Computed values

PBE0 run on Hf2S3Se [Pm], neutral S(i) defect, supercell of 24 atoms finished: computed largest Eg near the Fermi energy = 2.234 eV, computed energy separation between the highest filled and lowest empty states = 2.234 eV